Simulation summary

VAlB [Cmcm, No. 63] by optPBE-vdW → V/N 11 Å³/atom
CaWSe4 [I41/a] by PET-MAD-S 1.6 (machine-learned potential) → V/N 27 Å³/atom